First-principles data

HSE12s gives trigonal In<sub>2</sub>CuAg<sub>2</sub>Pt [P3m1] a DOS within ~0.2 eV of E<sub>F</sub> of 0.218 states/eV per atom. mBJ gives rhombohedral BiLi<sub>7</sub>O<sub>6</sub> [R3] an electron effective mass m* of 1.19 m0. QSGW gives PbZrO3 [Amm2] (+3% shear strain between [100] and [010]) a calculated smallest direct gap of 4.665 eV. DFT-HSE06 predicts that MgZrBi [P4/nmm] has a calculated E<sub>g</sub> of 0.0 eV.